{"formula": "Ni2Ti3Zr2", "sg": "C2/m", "xc": "LDA", "density of states within about 0.2 eV of the Fermi level [states/eV per atom]": 1.245}
{"formula": "Co2SnZr2", "sg": "P4/mbm", "xc": "HSE", "density of states within about 0.2 eV of the Fermi level [states/eV per atom]": 0.299}
{"formula": "N2TiZr2", "sg": "C2/m", "xc": "optB88-vdW", "density of states within about 0.2 eV of the Fermi level [states/eV per atom]": 0.428}
{"formula": "L10 AuCu", "case": "(1 0 1) slab, 19.9-Å-thick slab", "xc": "GGA-PBEsol", "density of states within about 0.2 eV of the Fermi level [states/eV per atom]": 0.279}
{"formula": "BaInMgSr", "sg": "F-43m", "case": "(1 1 0) slab, 8.8-Å-thick slab", "xc": "vdW-DF", "remark": "doubtful", "density of states within about 0.2 eV of the Fermi level [states/eV per atom]": 0.921}
{"formula": "CaLa2Ir", "case": "(11-20) film, about 8 Å thick (on the ordered crystal's own axes), with Ba for the outermost Ca", "xc": "r²SCAN", "density of states within about 0.2 eV of the Fermi level [states/eV per atom]": 1.289}
{"formula": "Au4RhSc5", "sg": "P4/mmm", "case": "(1 1 0) slab, 7.0-Å-thick slab", "xc": "GGA-PBEsol", "density of states within about 0.2 eV of the Fermi level [states/eV per atom]": 0.886}
{"formula": "WIr2Al8", "sg": "Immm", "case": "(001) surface, 11.0 Å film", "xc": "r²SCAN+SOC", "density of states within about 0.2 eV of the Fermi level [states/eV per atom]": 0.359}
{"formula": "Ca3Mg4", "sg": "P63/m", "case": "(10-10) slab, 8.1-Å-thick slab", "xc": "GGA-PBEsol", "density of states within about 0.2 eV of the Fermi level [states/eV per atom]": 0.889}
{"formula": "Ge2Nb2Ni", "sg": "C2/m", "case": "(1 0 0) slab, 4.3-Å-thick slab", "xc": "r²SCAN", "remark": "doubtful", "density of states within about 0.2 eV of the Fermi level [states/eV per atom]": 0.567}
{"formula": "Ta10W", "sg": "C2/m", "case": "(001) surface, 12.3 Å film", "xc": "r²SCAN+D3(BJ)-ATM", "density of states within about 0.2 eV of the Fermi level [states/eV per atom]": 1.192}
{"formula": "CaPt2Y", "sg": "P4/mmm", "case": "(1 1 0) slab, 7.3-Å-thick slab", "xc": "HSE", "remark": "doubtful", "density of states within about 0.2 eV of the Fermi level [states/eV per atom]": 0.465}
{"formula": "Po", "sg": "Pm-3m", "case": "(001) surface, 9.9 Å film", "xc": "SOGGA", "density of states within about 0.2 eV of the Fermi level [states/eV per atom]": 0.672}
{"formula": "FeNiPd", "sg": "I4mm", "case": "(1 0 0) slab, 6.5-Å-thick slab", "xc": "PBEsol+SOC", "density of states within about 0.2 eV of the Fermi level [states/eV per atom]": 0.986, "largest spin moment on one atom [μB]": 3.021, "largest orbital moment on one atom, in size [μB]": 0.078}
{"formula": "Ag4Al3", "sg": "C2/m", "case": "(001) surface, 13.0 Å film", "xc": "HSE", "density of states within about 0.2 eV of the Fermi level [states/eV per atom]": 0.253}
{"formula": "GaGeMg4Pt2", "case": "slab model of the (11-20) surface, film thickness ~11 Å, plane indexed on the ordered lattice", "xc": "r²SCAN", "remark": "doubtful", "density of states within about 0.2 eV of the Fermi level [states/eV per atom]": 0.371}
{"formula": "Ag2Ca3", "sg": "P4/mbm", "case": "(1 0 0) slab, 16.0-Å-thick slab", "xc": "r²SCAN+SOC", "remark": "doubtful", "density of states within about 0.2 eV of the Fermi level [states/eV per atom]": 0.665}
{"formula": "AgCuGe2La", "sg": "I-4m2", "xc": "LDA", "density of states within about 0.2 eV of the Fermi level [states/eV per atom]": 0.263}
{"formula": "FeGeOS", "sg": "P212121", "case": "(0 1 0) slab, 7.2-Å-thick slab", "xc": "LDA", "density of states within about 0.2 eV of the Fermi level [states/eV per atom]": 0.598, "spin polarisation near the Fermi level [%]": -65.73, "largest spin moment on one atom [μB]": 2.232}
{"formula": "BaScZn2", "sg": "P4/mmm", "case": "(1 1 0) slab, 10.0-Å-thick slab", "xc": "r²SCAN", "density of states within about 0.2 eV of the Fermi level [states/eV per atom]": 0.765}
{"formula": "CoRhScSi2", "sg": "I-4m2", "case": "(1 0 0) slab, 5.8-Å-thick slab", "xc": "r²SCAN", "density of states within about 0.2 eV of the Fermi level [states/eV per atom]": 0.569}
{"formula": "CaTl3", "sg": "Pm-3m", "case": "(1 1 1) slab, 11.0-Å-thick slab", "xc": "r²SCAN+SOC", "remark": "doubtful", "density of states within about 0.2 eV of the Fermi level [states/eV per atom]": 0.535}
{"formula": "BaCoSi2", "sg": "Pmmn", "case": "(1 0 0) slab, 7.7-Å-thick slab", "xc": "r²SCAN+rVV10", "density of states within about 0.2 eV of the Fermi level [states/eV per atom]": 0.821}
{"formula": "In2NiY", "sg": "Cmcm", "case": "(0 0 1) slab, 14.5-Å-thick slab", "xc": "GGA-PBEsol", "density of states within about 0.2 eV of the Fermi level [states/eV per atom]": 0.702}
{"formula": "Mn5Si", "sg": "P4/mmm", "xc": "WC", "density of states within about 0.2 eV of the Fermi level [states/eV per atom]": 1.081, "spin polarisation near the Fermi level [%]": 44.98, "largest spin moment on one atom [μB]": 1.060}
{"formula": "FeNi", "sg": "P4/nmm", "xc": "LDA", "density of states within about 0.2 eV of the Fermi level [states/eV per atom]": 1.111, "mean Fermi velocity [10⁵ m/s]": 2.654, "spin polarisation near the Fermi level [%]": -0.47, "largest spin moment on one atom [μB]": 2.277, "measured": "Fe0.5Ni0.5 (alloy, Fm-3m): ordered moment = 2.54 μB (single crystal, for Fe, 300 K, disordered, neutron scattering)"}
{"formula": "Co2GeNSr", "sg": "Cmcm", "case": "(1 0 0) slab, 5.8-Å-thick slab", "xc": "HSE", "density of states within about 0.2 eV of the Fermi level [states/eV per atom]": 0.443}
{"formula": "RuSc2Zn2", "sg": "I4/mmm", "xc": "HSE", "remark": "doubtful", "density of states within about 0.2 eV of the Fermi level [states/eV per atom]": 0.243}
{"formula": "YSc2PtGa3Ge2", "sg": "Amm2", "case": "(010) surface, 17.8 Å film", "xc": "r²SCAN+SOC", "density of states within about 0.2 eV of the Fermi level [states/eV per atom]": 0.320}
{"formula": "HfScTe4", "sg": "P2/m", "xc": "rVV10", "density of states within about 0.2 eV of the Fermi level [states/eV per atom]": 0.387, "shear modulus (Hill average) [GPa]": 14.40, "Young's modulus (Hill average) [GPa]": 37.45, "Poisson's ratio (Hill average)": 0.300}
{"formula": "ordered Ta0.5Nb0.5Mo", "sg": "Cmm2", "case": "(0 1 0) slab, 9.2-Å-thick slab", "xc": "r²SCAN", "density of states within about 0.2 eV of the Fermi level [states/eV per atom]": 0.827}
{"formula": "Fe2Mo", "sg": "P63/mmc", "case": "(10-10) slab, 12.0-Å-thick slab", "xc": "r²SCAN", "remark": "doubtful", "density of states within about 0.2 eV of the Fermi level [states/eV per atom]": 0.856, "spin polarisation near the Fermi level [%]": -9.11, "largest spin moment on one atom [μB]": 3.251}